Calculated properties

| Compound | Case | Method | Remark | Classical barrier for hole capture at charge state 0 (configuration-coordinate diagram) [eV] | Hole capture barrier from Marcus theory (initial charge state 0) [eV] |
|---|---|---|---|---|---|
| 4H-silicon carbide | Sc incorporated on the Si sublattice paired with vanadium incorporated on the Si sublattice, both on k sites of Si, spin moment 1 μB in charge state +1 and 0 μB in charge state 0, metastable in charge state 0 | HSE06 | the carrier changes its orbital on the way; such barriers missed their lab check, and real ones can be far lower | 0.06 | 0.06 |